Computed values

We ran r2SCAN+rVV10 on monoclinic Hf₂FeSi₂ (space group C2/m) and found that its max. atomic moment is 1.46 μ_B, its net magnetization is 0.00 T, its abs((N_↑ − N_↓)/(N_↑ + N_↓)) at E_F is 0.00 % and its energetic preference for ferromagnetism over the lowest-lying alternative ordering is -66 meV per magnetic atom.
When CuMn2O4 (space group I41/amd) is calculated with DFT (r2SCAN), the max. atomic moment is 2.98 μ_B, the net magnetization is 0.00 T, the abs((N_↑ − N_↓)/(N_↑ + N_↓)) at E_F is 0.00 % and the energetic preference for ferromagnetism over the lowest-lying alternative ordering is -8 meV per magnetic atom.
We ran DFT (r2SCAN) on hexagonal La₂InN (space group P6₃/mmc) (remark: the magnetic order is undecided) and found that its max. atomic moment is 0.15 μ_B, its net magnetization is 0.10 T and its abs((N_↑ − N_↓)/(N_↑ + N_↓)) at E_F is 29 %.
When Ca7Mg4AuO12 (space group Cm) is calculated with PBE0, the max. atomic moment is 0.49 μ_B, the net magnetization is 0.00 T and the energetic preference for ferromagnetism over the lowest-lying alternative ordering is -2 meV per magnetic atom.
When Ca8Ge7MoO24 (space group P-1) is calculated with r2SCANh (remark: the magnetic order is undecided), the max. atomic moment is 1.03 μ_B, the net magnetization is 0.06 T and the energetic preference for ferromagnetism over the lowest-lying alternative ordering is 0.0 meV per magnetic atom.
When La3N2 (space group P-3m1) is calculated with r2SCAN+D4 (remark: the magnetic order is undecided), the max. atomic moment is 0.06 μ_B, the net magnetization is 0.07 T and the abs((N_↑ − N_↓)/(N_↑ + N_↓)) at E_F is 16 %.
We ran DFT (r2SCAN) on cubic Ba₂NiUO₆ (space group Fm3̄m) (remark: the magnetic order is undecided) and found that its max. atomic moment is 1.62 μ_B, its net magnetization is 0.00 T and its energetic preference for ferromagnetism over the lowest-lying alternative ordering is 0.0 meV per magnetic atom.
When Ba7CaLa16Cu4Pt4O40 (space group P1) is calculated with r2SCAN+U (remark: the magnetic order is undecided), the max. atomic moment is 0.63 μ_B, the net magnetization is 0.04 T and the energetic preference for ferromagnetism over the lowest-lying alternative ordering is 0.0 meV per magnetic atom.
When Ba4Sr2Gd2Co4O15 (space group Cc) is calculated with r2SCAN+U (remark: the magnetic order is undecided), the max. atomic moment is 6.86 μ_B and the net magnetization is 0.18 T.
We ran DFT (r2SCAN) on hexagonal UPt₂Ga (space group P6₃/mmc) and found that its max. atomic moment is 2.05 μ_B, its net magnetization is 0.00 T, its abs((N_↑ − N_↓)/(N_↑ + N_↓)) at E_F is 0.00 % and its energetic preference for ferromagnetism over the lowest-lying alternative ordering is -26 meV per magnetic atom.
We ran r2SCAN+U on triclinic La₁₆ZnNi₇Ir₈O₄₈ (space group P1̄) (remark: the magnetic order is undecided) and found that its max. atomic moment is 1.67 μ_B, its net magnetization is 0.07 T and its energetic preference for ferromagnetism over the lowest-lying alternative ordering is -8 meV per magnetic atom.
When Ca8La8Co7CrNb8O48 (space group P1) is calculated with r2SCAN+U, the max. atomic moment is 3.01 μ_B, the net magnetization is 0.01 T and the energetic preference for ferromagnetism over the lowest-lying alternative ordering is -6 meV per magnetic atom.